DFT results

rhombohedral perovskite AlLaO₃, calcium on the lanthanum site adjacent to nitrogen on the oxygen site, q = +2 by DFT-r2SCAN (remark: such values missed their lab check) → initial-state O 1s binding-energy shift from the perfect crystal (mean over 2 atoms 2.1 Å from the defect's centre) 2.62 eV, initial-state O 1s binding-energy shift from the perfect crystal (one atom 2.6 Å from the defect's centre) 0.30 eV, initial-state O 1s binding-energy shift from the perfect crystal (one atom 3.2 Å from the defect's centre) 0.03 eV, initial-state O 1s binding-energy shift from the perfect crystal (one atom 3.3 Å from the defect's centre) 0.05 eV, initial-state O 1s binding-energy shift from the perfect crystal (mean over 2 atoms 3.4 Å from the defect's centre) 0.67 eV, initial-state O 1s binding-energy shift from the perfect crystal (mean over 2 atoms 3.6 Å from the defect's centre, the lower in value of 2 sorts there) 0.12 eV
RuH₂(PF₃)₄* → RuH₂(PF₃)₃* + PF₃* on Al-terminated RuAl(100) with 4.3 C₂H₅ nm⁻² preadsorbed, simulation cell of 1.61 nm² in the surface plane by harmonic transition-state theory on r²SCAN+rVV10//rev-vdW-DF2 (remark: the same calculation in rev-vdW-DF2 missed its lab check on clean surfaces' barriers; an adsorbed state may be short-lived; only a state on top of the layer, and a chemisorbed one may have been missed; the barrier may be too high, as the path starts above the reactants' lowest state; may be too fast, as any rise to the separated fragments isn't counted) → log10 of the forward rate constant in s⁻¹ (200 °C) -2.5, log10 of the forward rate constant in s⁻¹ (300 °C) 0.1, log10 of the forward rate constant in s⁻¹ (400 °C) 1.9
third transition state in the aqueous cleavage of the Si-N bond of Si(OPO(OH)2)(OH)2-NHSiH3 (a cluster model of nitride in phosphoric acid) by HF with H3PO4, 3 further explicit waters, etchant at 1 mol/L, its parts already together, associative path; at this point: Si-O breaks by B3LYP-D4/C-PCM → Si-N distance (bond to the leaving group) 1.863 Å, magnitude of the imaginary frequency 61 cm-1
a-InGaO (In:Ga = 1:5), O atom (bonded to 3 Ga at 1.85 to 1.96 Å), quenched structure 5, no defects by LAK on r²SCAN geometries (remark: such values missed their lab check; a learned potential made the glass) → quadrupole coupling C_Q of ¹⁷O 6.16 MHz